Simulation summary

According to r²SCAN+rVV10, a cluster of 4 Sn atoms on α-cristobalite SiO2(101) terminated by 2.4 OSi(CH3)3 and 2.4 OH groups per square nanometer (lowest form found, unreacted with the surface) (remark: this method missed its lab check; may include a change of the surface itself) has a per-atom atomisation energy of the adsorbed cluster into gas-phase atoms, leaving the clean slab of 2.41 eV and an energy required to break up into separate 2- and 2-atom clusters on the surface of 3.36 eV.
According to HSE06+D3(BJ)//r²SCAN+rVV10, a cluster of 4 titanium atoms on the otherwise adsorbate-free (110) face of rutile TiO2 (lowest form found, unreacted with the surface) (remark: the same calculation in r2SCAN+rVV10 missed its lab check; a larger cell may hold a lower, longer shape; rests on an intact structure that is metastable against reacting with the surface; the program warned about an electronic state; its magnetic state differs between methods; depends on the slab's thickness) has a per-atom atomisation energy of the adsorbed cluster into gas-phase atoms, leaving the clean slab of 4.60 eV and an energy required to break up into separate 2- and 2-atom clusters on the surface of -0.05 eV.
According to HSE06+D3(BJ)//r²SCAN+rVV10, a 6-atom Fe cluster on bare Si(100), with buckled dimers (p(2×2)) (lowest form found, unreacted with the surface) (remark: the same calculation in r2SCAN+rVV10 missed its lab check; an atom lies within the surface; the lowest form lies wholly beneath the top layer; another search's cluster is lower in this method; a larger cell may hold a lower, longer shape; the program warned about an electronic state; its magnetic state differs between methods; the flat form isn't level) has a per-atom atomisation energy of the adsorbed cluster into gas-phase atoms, leaving the clean slab of 2.82 eV.
At the DFT-PBEsol level, a 2-atom Sb cluster on 4H-SiC(0001), with one H on each top Si atom (lowest form found, unreacted with the surface) (remark: the same calculation in r2SCAN+rVV10 missed its lab check) shows a per-atom atomisation energy of the adsorbed cluster into gas-phase atoms, leaving the clean slab of 1.78 eV.
At the DFT-PBEsol level, a cluster of 3 Pt atoms on a MoTe2 monolayer (lowest form found, unreacted with the surface) (remark: the same calculation in r2SCAN+rVV10 missed its lab check; the program warned about an electronic state) shows a per-atom atomisation energy of the adsorbed cluster into gas-phase atoms, leaving the clean slab of 4.30 eV.